First-principles data

Formula, System, Method, Remark, "E_em^vert (h⁺ capture, initial q = -1) [eV]", "Vertical excitation energy from the VBM to the defect level, initial charge state 0 [eV]"
baddeleyite-type HfO2, "substitutional Pb on the Hf site (PbHf), spin state with total moment 0 μB for defect charge 0 and 1 μB for defect charge -1", HSE06, one charge is never the lowest (negative U); the host also self-traps holes; such energies were too low in their lab check, 2.21, 4.55